We ran ωB97M-V//r²SCAN+rVV10 on the reaction Hf(C2H5)3* + F* → Hf vacancy + HfF(C2H5)3(g) at a top Hf atom (originally bonded to 5 F and 1 O) on amorphous HfO2 with 6.7 F per nm² (1.19 nm² cell) (remark: not checked against measurements; one patch of a glass that a learned potential made; the surface is metastable, as it has a lower form) and found that its E_des of the etch product is 4.10 eV.

When SiCl adsorbed on Si-terminated HfSi(210) (axes b < c < a) is calculated with RPBE//rev-vdW-DF2 (remark: the same calculation in rev-vdW-DF2 missed its lab check; some starts fell apart, so it may be short-lived), the formation energy referenced to gas-phase SiH4, HCl and H2 is -0.73 eV.

We ran HSE06 on r²SCAN geometries on a Ga atom (bonded to 5 O at 1.90 to 2.17 Å) in reduced-density amorphous InGaZnO4 (ρ = 4.75 g cm⁻³) (quenched structure 5, no defects) (remark: such values missed their lab check; a learned potential made the glass) and found that its ⁷¹Ga quadrupolar coupling constant C_Q is -16.3 MHz.

We ran r²SCAN+rVV10 on a Cl atom (in Cl3Si; bonded to Si, and to Ti of the surface; one of 2 alike) of reacted SiCl4 (split into Cl3Si (on Si and Ti) and Cl (on Ti)) on bare, unpassivated (001) surface of the C54 polymorph of TiSi2 (surface coverage 0.64 nm⁻²) (remark: the thin slab distorts; the surface is metastable, as it has a lower form; other products may be lower) and found that its d_Cl-Si is 2.15 Å, its bond length between adsorbate Cl and surface Ti is 2.71 Å and its height along the surface normal, measured from the adsorbate-free slab's topmost heavy atom is 2.6 Å.

We ran r²SCAN+rVV10 on a stack of α-In2Se3 (fourfold side down), α-In2Se3 (fourfold side up) and α-In2Se3 (fourfold side down) (bottom to top) in AbBcA CbAaC BcCaB stacking (stacking notation starts at the bottom, capitals mark anions) (remark: not checked against measurements) and found that its atom-averaged electrostatic potential of layer 2 minus that of layer 1 (counting from the bottom) is -12.8 mV, its interlayer charge transfer (electrons moving from layer 1 up to layer 2) is 0.69 ×10¹² cm⁻², its atom-averaged electrostatic potential of layer 3 minus that of layer 2 (counting from the bottom) is -12.5 mV and its interlayer charge transfer (electrons moving from layer 2 up to layer 3) is -0.28 ×10¹² cm⁻².

When an In atom (bonded to 6 O; 3.21 Å from the defect) at interstitial H (charge +1; as a hydroxyl; nearest metals In at 2.5 Å, Zn at 2.5 Å, Zn at 2.5 Å, Zn at 2.7 Å and In at 2.8 Å) in non-crystalline In–Ga–Zn oxide with [In]:[Ga]:[Zn] = 1:1:4 is calculated with r²SCAN (remark: such values missed their lab check, which had only other elements; a learned potential made the glass; includes a lasting rearrangement of the glass), the ¹¹⁵In C_Q is 149 MHz and the quadrupolar asymmetry is 0.82.

When an ordered monolayer of the amine C6H7N (R-NH2 → RNH2*, R = phenyl) on bare Co(0001) (3.17 molecules per nm², 1 per cell) is calculated with rev-vdW-DF2, the ⟨N_bonds⟩ (molecule–surface) is 1 per molecule and the distance from the adsorbed molecule's N to the surface Co it is bonded to is 2.14 Å.

When a rearranged form of amorphous Si3N4 with NH2 and NH, after replacing 0.9 NH2 per nm² by F (1.16 nm² cell) is calculated with rev-vdW-DF2//r²SCAN+rVV10 (remark: one patch of a glass that a learned potential made), the modification-induced vacuum level shift, measured against the potential deep inside the slab is 0.07 eV.

When substitutional Ti in α-aluminium is calculated with PBEsol (remark: this method missed its lab check), the Ω_rel is -1.1 Å³, the slope of the defect formation energy versus biaxial strain in the (111) plane (tensile positive) is 6 meV/% and the strain coefficient of the formation energy for uniaxial stress along [100], tension positive is 2 meV/%.

We ran optB88-vdW//rev-vdW-DF2 on MoO2(C2H5)Br* dissociation into MoO2Br* and C2H5* on Mo(110) (remark: the same calculation in rev-vdW-DF2 missed its lab check) and found that its reaction barrier measured from the adsorbed reactant is 0.57 eV.

We ran r²SCAN+rVV10 on the Mo_3 cluster on the bare CoSi2(111) surface, Si-Co-Si trilayer termination (remark: this method missed its lab check; reactions weren't searched for, so a lower one may exist) and found that its energy of a surface-bond-breaking form relative to the ground-state intact form is -2.40 eV.

We ran r²SCAN+rVV10 on H2 adsorbed on Si(111)-(1×1)-H with monolayer H termination of the top Si atoms (molecularly adsorbed at 0.87 per nm²) and found that its smallest interatomic distance between non-bonded adsorbate H and surface H atoms is 2.96 Å and its maximum change in H–H bond length upon adsorption is 0.001 Å.

When an In atom (with a share of the trapped electrons; neighbours O at 2.06, 2.07, 2.17, 2.26 and 2.27 Å; nearest metal In at 3.02 Å; 4.7 Å from the defect) at an O vacancy holding one H (charge -1; as H on metal; the missing O was bonded to 2 In, 1 Ga and 1 Zn; nearest metals Zn at 1.9 Å, Ga at 2.0 Å, In at 2.1 Å, In at 2.4 Å and Ga at 3.4 Å) in amorphous In-Ga-Zn oxide (In:Ga:Zn = 3:1:2) is calculated with r²SCAN (remark: a learned potential made the glass; it may ionize in a larger cell; metals trap two of the electrons, and in HSE06 such forms are almost never as stable as charge +1), the change in atomic-sphere s occupancy Δn_s (same atom, with the defect minus without) is 0.05.

We ran harmonic transition-state theory on RPBE//rev-vdW-DF2 on the H-transfer step from adsorbed CHCHC to the Rh(111) surface, CHCHC* → CCHC* + H* and found that its lg(k_fwd/s⁻¹) at 200 °C is 5.8, its lg(k_fwd/s⁻¹) at 300 °C is 7.1, its lg(k_fwd/s⁻¹) at 400 °C is 8.0 and its log10 k_b (s⁻¹ per site, unit coverages) at 300 °C is 8.6.

We ran PBEsol on a fully strained (unrelaxed in-plane) epitaxial Fe layer on Pd(111) (remark: the same calculation in r2SCAN+rVV10 missed its lab check on wetting; a layer relaxed to another structure in this method) and found that its differential formation energy per atom of monolayer 2 (reference: unstrained bulk metal) is 0.18 eV and its differential formation energy per atom of monolayer 3 (reference: unstrained bulk metal) is 0.31 eV.

We ran PBE0-D3(BJ)//ωB97X-D3(BJ) on gaseous IrO3 (name: iridium trioxide) (remark: not checked against measurements; the double hybrid and the other functionals disagree) and found that its ionization energy without geometry relaxation is 10.91 eV, its adiabatic IE is 10.69 eV and its first VDE of the corresponding monoanion is 3.46 eV.

We ran r²SCAN on an O atom (neighbours Ga at 1.82 Å (which has 4 O), In at 2.12 Å (6 O), Zn at 2.14 Å (5 O); 3.02 Å from the defect) at an O vacancy holding one H (charge +1; as H on metal; the missing O was bonded to 2 In and 1 Ga; nearest metals In at 2.1 Å, In at 2.1 Å, Ga at 2.8 Å, Zn at 3.7 Å and Ga at 3.9 Å) in non-crystalline In–Ga–Zn oxide with [In]:[Ga]:[Zn] = 2:1:1 (remark: such values missed their lab check; a learned potential made the glass; includes a lasting rearrangement of the glass) and found that its C_Q(¹⁷O) is -4.51 MHz and its quadrupolar asymmetry is 0.54.

When the aqueous equilibrium C10H14N2O8²⁻ ⇌ C10H13N2O8³⁻ + H⁺ (ligand, in any protonation state: ethylenediaminetetraacetate) is calculated with PBE0-D3(BJ)/SMD//B3LYP-D4 with no outer waters and a literature proton hydration energy (remark: the same calculation in ωB97M-V/SMD missed its lab check; the method's mean absolute error on like measurements is 3.8 log units), the pKa value at 25 °C is 14.0.

We ran PBE0-D3(BJ)//ωB97X-D3(BJ) on the gas-phase dissociation ScCl3(NCMe) → ScCl2(NCMe) + Cl (NCMe: acetonitrile) (remark: not checked against measurements) and found that its bond dissociation energy at 0 K is 4.82 eV.

When interstitial B at the (112)[1-10] symmetric tilt grain boundary in θ-CuAl2 (one solute atom per 0.83 nm²) is calculated with PBEsol (remark: not checked against measurements), the segregation energy at the most stable site, relative to an interstitial site in bulk CuAl2 (negative = favourable) is -0.04 eV.

We ran transition-state theory on ωB97M-V//r²SCAN+rVV10 on the etch step (*Ge)2(*SiF)GeF + HF(g) → (*Ge)(*SiF)GeF2 + *GeH (HF breaking the Ge-Ge back bond) on Si0.5Ge0.5(100)-(2×1), with one F on each dimer atom (1.22 nm² cell) (remark: r2SCAN+rVV10 missed its lab check on barriers; one random arrangement of the alloy) and found that its log10 of the rate of passing over the activation barrier in s⁻¹ per available site, gas reactant at 1 Torr, 25 °C is -18.6, its log10 of the rate of passing over the activation barrier in s⁻¹ per available site, gas reactant at 1 Torr, 250 °C is -9.4, its log10 of the rate of passing over the activation barrier in s⁻¹ per available site, gas reactant at 1 Torr, 600 °C is -4.4, its common logarithm of the elementary-step rate constant in s⁻¹ at 25 °C, referenced to the adsorbed state is -17.5, its common logarithm of the elementary-step rate constant in s⁻¹ at 250 °C, referenced to the adsorbed state is -4.6 and its common logarithm of the elementary-step rate constant in s⁻¹ at 600 °C, referenced to the adsorbed state is 2.3.

When the gas-phase electron-impact dissociative ionization e + TiHF → TiH⁺ + F + 2e is calculated with ωB97M-V//ωB97X-D3(BJ) (remark: not checked against measurements), the thermochemical threshold E_th(0 K) is 12.82 eV.

When gas-phase OH⁺ formation via e⁻ + SbO(OH) → SbO + OH⁺ + 2e⁻ is calculated with B2GP-PLYP-D3(BJ)//ωB97X-D3(BJ) (remark: not checked against measurements), the thermochemical threshold E_th(0 K) is 16.55 eV.

We ran r²SCAN+rVV10 on Mn on Mo's site in free-standing monolayer 2H-MoSe2 (remark: such values missed their lab check) and found that its trap level E_t − E_v (-/2-) is 2.08 eV, its trap depth E_c − E_t (-/2-) is -0.51 eV and its (-1/-2) charge transition level relative to the vacuum level is -3.50 eV.